crystal  system  functional  remark  ¹⁷O quadrupole coupling constant (C_Q) [MHz]
amorphous InGaZnO4  O atom (bonded to 2 In and 1 Ga; 3.27 Å from the defect) at an O vacancy holding one H (charge -1; as H on metal; the missing O was bonded to 2 Ga and 1 Zn; nearest metals Ga at 1.6 Å, Zn at 1.6 Å, Ga at 1.9 Å, Zn at 3.6 Å and Ga at 3.8 Å)  LAK on r2SCAN geometries  such values missed their lab check; a learned potential made the glass; metals trap two of the electrons, and in HSE06 such forms are almost never as stable as charge +1; includes a lasting rearrangement of the glass  4.13
amorphous In-Ga-Zn oxide (In:Ga:Zn = 3:1:1)  O atom (bonded to 3 In; to 3 In and 1 Zn without the defect; 3.12 Å from the defect) at an O vacancy (charge 0; the missing O was bonded to 2 In and 1 Zn; nearest metals In at 1.3 Å, In at 2.2 Å, Zn at 2.8 Å, Ga at 3.2 Å and In at 3.5 Å)  HSE06 on r2SCAN geometries  such values missed their lab check; a learned potential made the glass; includes a lasting rearrangement of the glass  4.20